r²SCAN run on MnCo2InN [P4/mmm], -0.8% axial strain in the [001] direction finished: density of states within about 0.2 eV of the Fermi energy = 0.453 states/eV per atom, spin polarization near the Fermi level = -55.16 %, highest spin magnetic moment among all atomic sites = 3.314 μ_B
PBEsol run on Fe2Pt2CuNi2 [C2/m] finished: density of states within about 0.2 eV of the Fermi energy = 0.840 states/eV per atom, spin polarization near the Fermi level = -54.11 %, highest spin magnetic moment among all atomic sites = 2.765 μ_B
GAM run on TiZrTaSe6 [P3m1], (0001) in-plane biaxial strain of -3% finished: density of states within about 0.2 eV of the Fermi energy = 0.394 states/eV per atom
r²SCAN run on rock-salt TaC, +1.6% axial strain in the [110] direction finished: density of states within about 0.2 eV of the Fermi energy = 0.299 states/eV per atom, avg. Fermi velocity v_F = 10.01 10⁵ m/s, E(ε) − E(0) = 4.670 meV/atom, uniaxial normal stress (compression negative) = 8.412 GPa
optB86b-vdW run on AuGa4Sb [R-3m], using the AuSn4Sb cell parameters finished: density of states within about 0.2 eV of the Fermi energy = 0.487 states/eV per atom
MS0 run on Sc2S [P63mc], at 3 GPa finished: density of states within about 0.2 eV of the Fermi energy = 0.868 states/eV per atom
r²SCAN run on Ge-IV finished: density of states within about 0.2 eV of the Fermi energy = 0.170 states/eV per atom
LAK run on Ni3Sb [P63/mmc], at 10 GPa finished: density of states within about 0.2 eV of the Fermi energy = 0.686 states/eV per atom
PBEsol run on Co2Ni3Al3 [Amm2] finished: density of states within about 0.2 eV of the Fermi energy = 0.687 states/eV per atom, spin polarization near the Fermi level = -52.59 %, highest spin magnetic moment among all atomic sites = 0.753 μ_B
PBEsol run on MgAl2Ga [I-4m2] finished: density of states within about 0.2 eV of the Fermi energy = 0.364 states/eV per atom, avg. Fermi velocity v_F = 12.33 10⁵ m/s
AM05 run on HfFeRhIn [F-43m], using the HfFeRhAl cell parameters finished: density of states within about 0.2 eV of the Fermi energy = 0.176 states/eV per atom, avg. Fermi velocity v_F = 3.171 10⁵ m/s, highest spin magnetic moment among all atomic sites = 0.000 μ_B
PBEsol run on RhSn [Pnma] finished: density of states within about 0.2 eV of the Fermi energy = 0.451 states/eV per atom
r2SCAN+rVV10 run on In3GaN3Sb [P3m1] finished: density of states within about 0.2 eV of the Fermi energy = 0.179 states/eV per atom
HSE06 run on hcp Fe, +1% axial strain in the [1-100] direction finished: density of states within about 0.2 eV of the Fermi energy = 0.819 states/eV per atom, avg. Fermi velocity v_F = 5.154 10⁵ m/s, E(ε) − E(0) = 1.797 meV/atom, uniaxial normal stress (compression negative) = 5.685 GPa
vdW-DF2 run on ZrPt3Ge4 [Pm], using the ZrNi3Ge4 cell parameters finished: density of states within about 0.2 eV of the Fermi energy = 0.387 states/eV per atom
rVV10 run on V2ReS6 [Cm], +1.5% [010] uniaxial strain, lateral dimensions fixed finished: density of states within about 0.2 eV of the Fermi energy = 0.471 states/eV per atom, E(ε) − E(0) = 2.272 meV/atom, uniaxial normal stress (compression negative) = 2.765 GPa